Relaxed structures from a DFT study of these cases:
- an inhibitor layer of (dimethylamino)dimethyl(3,3,3-trifluoropropyl)silane (bound by SiMe2(C2H4CF3)(NMe2) → SiC7H15NF3* + ½ H2) on bare TiN(100)
- a full inhibitor layer of (dimethylamino)dimethyl(3,3,3-trifluoropropyl)silane (bound by SiMe2(C2H4CF3)(NMe2) → SiC7H15NF3* + ½ H2) on bare TiN(100)

They can include metastable forms and reference structures, such as a clean host or a free molecule. Learned potentials proposed many of the starting structures, and made any amorphous part.

A slab (C14F6H30N82Si2Ti80), relaxed in r2SCAN+rVV10 with the first 80 atoms held:
214
Lattice="13.3585 0 0 0 13.3585 0 0 0 27.5" pbc="T T F"
N 0 0 6
N 6.679 0 6
Ti 4.676 0.668 6
Ti 11.355 0.668 6
N 2.672 1.336 6
N 9.351 1.336 6
Ti 0.668 2.004 6
Ti 7.347 2.004 6
N 5.343 2.672 6
N 12.023 2.672 6
Ti 3.34 3.34 6
Ti 10.019 3.34 6
N 1.336 4.008 6
N 8.015 4.008 6
Ti 6.011 4.676 6
Ti 12.691 4.676 6
N 4.008 5.343 6
N 10.687 5.343 6
Ti 2.004 6.011 6
Ti 8.683 6.011 6
N 0 6.679 6
N 6.679 6.679 6
Ti 4.676 7.347 6
Ti 11.355 7.347 6
N 2.672 8.015 6
N 9.351 8.015 6
Ti 0.668 8.683 6
Ti 7.347 8.683 6
N 5.343 9.351 6
N 12.023 9.351 6
Ti 3.34 10.019 6
Ti 10.019 10.019 6
N 1.336 10.687 6
N 8.015 10.687 6
Ti 6.011 11.355 6
Ti 12.691 11.355 6
N 4.008 12.023 6
N 10.687 12.023 6
Ti 2.004 12.691 6
Ti 8.683 12.691 6
Ti 0 0 8.112
Ti 6.679 0 8.112
N 4.676 0.668 8.112
N 11.355 0.668 8.112
Ti 2.672 1.336 8.112
Ti 9.351 1.336 8.112
N 0.668 2.004 8.112
N 7.347 2.004 8.112
Ti 5.343 2.672 8.112
Ti 12.023 2.672 8.112
N 3.34 3.34 8.112
N 10.019 3.34 8.112
Ti 1.336 4.008 8.112
Ti 8.015 4.008 8.112
N 6.011 4.676 8.112
N 12.691 4.676 8.112
Ti 4.008 5.343 8.112
Ti 10.687 5.343 8.112
N 2.004 6.011 8.112
N 8.683 6.011 8.112
Ti 0 6.679 8.112
Ti 6.679 6.679 8.112
N 4.676 7.347 8.112
N 11.355 7.347 8.112
Ti 2.672 8.015 8.112
Ti 9.351 8.015 8.112
N 0.668 8.683 8.112
N 7.347 8.683 8.112
Ti 5.343 9.351 8.112
Ti 12.023 9.351 8.112
N 3.34 10.019 8.112
N 10.019 10.019 8.112
Ti 1.336 10.687 8.112
Ti 8.015 10.687 8.112
N 6.011 11.355 8.112
N 12.691 11.355 8.112
Ti 4.008 12.023 8.112
Ti 10.687 12.023 8.112
N 2.004 12.691 8.112
N 8.683 12.691 8.112
N 0.002 0.001 10.241
N 6.686 -0.001 10.24
Ti 11.354 0.639 10.222
Ti 4.681 0.694 10.225
N 2.671 1.341 10.231
N 9.347 1.333 10.242
Ti 0.666 2.006 10.216
Ti 7.32 2.009 10.225
N 5.344 2.669 10.25
N 12.022 2.668 10.239
Ti 3.374 3.349 10.237
Ti 10.025 3.338 10.216
N 1.341 4.008 10.236
N 8.011 4.004 10.24
Ti 5.984 4.65 10.236
Ti 12.688 4.688 10.22
N 10.682 5.346 10.236
Ti 2.017 6.007 10.235
Ti 8.674 6.007 10.223
N 0.003 6.682 10.24
N 6.676 6.676 10.24
Ti 4.671 7.325 10.233
Ti 11.35 7.348 10.214
N 2.674 8.012 10.24
N 9.349 8.022 10.236
Ti 0.67 8.681 10.225
Ti 7.353 8.705 10.232
N 5.345 9.347 10.238
N 12.018 9.355 10.233
Ti 3.343 10.013 10.219
Ti 10.009 10.053 10.236
N 1.33 10.686 10.242
Ti 6.031 11.354 10.229
Ti 12.666 11.369 10.228
N 4.013 12.026 10.24
Ti 1.999 12.687 10.222
Ti 8.706 12.665 10.239
N 4.006 5.343 10.259
N 8.016 10.689 10.258
N 10.688 12.024 10.251
Ti 0.005 0.009 12.248
Ti 6.674 0.002 12.229
Ti 2.673 1.333 12.216
Ti 9.361 1.338 12.224
Ti 12.022 2.679 12.225
Ti 1.322 4.012 12.22
Ti 8.019 4.004 12.229
Ti 10.686 5.342 12.228
Ti 6.679 6.68 12.226
Ti 13.347 6.687 12.242
Ti 2.666 8.014 12.234
Ti 9.348 8.004 12.22
Ti 5.344 9.354 12.226
Ti 12.026 9.353 12.217
Ti 1.341 10.687 12.231
Ti 3.999 12.016 12.221
N 4.67 0.65 12.364
N 11.363 0.687 12.355
N 0.67 2.012 12.352
N 7.364 1.997 12.359
N 3.325 3.331 12.362
N 10.019 3.339 12.384
N 6.023 4.679 12.362
N 12.686 4.678 12.389
Ti 4.003 5.329 12.365
N 1.991 6.011 12.373
N 8.682 6.009 12.395
N 4.672 7.355 12.372
N 11.347 7.35 12.355
N 0.664 8.686 12.393
N 7.346 8.673 12.378
N 3.339 10.019 12.39
N 10.028 10.007 12.363
Ti 8.028 10.685 12.364
N 6.001 11.352 12.368
N 12.705 11.351 12.365
N 2.006 12.692 12.389
N 8.68 12.705 12.36
Ti 5.344 2.668 12.461
Ti 10.694 12.025 12.465
H 1.792 3.126 14.628
H 10.239 8.504 14.631
H 2.925 0.897 14.735
C 5.393 2.665 14.672
H 5.362 7.015 14.713
H 6.333 12.064 14.707
C 10.685 12.088 14.67
N 4.078 5.34 14.798
H 12.457 9.647 14.758
N 8.008 10.777 14.801
H 6.192 5.445 14.881
H 2.983 7.146 14.907
H 6.203 9.687 14.917
H 7.904 12.892 14.872
F 0.264 0.802 14.975
H 5.309 1.618 14.993
H 6.394 2.996 14.978
H 1.999 5.688 15.041
F 12.587 6.988 15.018
H 11.729 12.01 14.999
H 10.354 13.092 14.966
H 7.665 8.702 15.052
C 5.326 6.032 15.194
C 7.316 12.029 15.189
C 2.952 6.133 15.325
C 7.217 9.654 15.335
C 2.39 2.884 15.512
Si 4.128 3.665 15.517
C 10.47 9.098 15.521
Si 9.683 10.833 15.522
C 2.502 1.362 15.636
C 11.99 9.225 15.658
C 1.213 0.637 15.933
C 12.724 7.947 15.973
F 1.415 12.665 16.039
F 0.692 8.166 16.099
H 5.377 6.184 16.279
H 7.163 12.088 16.273
H 3.18 1.082 16.449
H 1.843 3.275 16.376
H 2.995 6.232 16.417
H 10.076 8.547 16.382
H 7.122 9.704 16.427
H 12.258 9.912 16.468
F 0.656 1.047 17.087
F 12.304 7.391 17.124
C 4.475 3.885 17.359
C 9.463 11.186 17.362
H 5.509 4.173 17.554
H 9.155 12.215 17.554
H 4.321 2.922 17.855
H 3.819 4.606 17.855
H 8.76 10.517 17.868
H 10.434 11.056 17.85
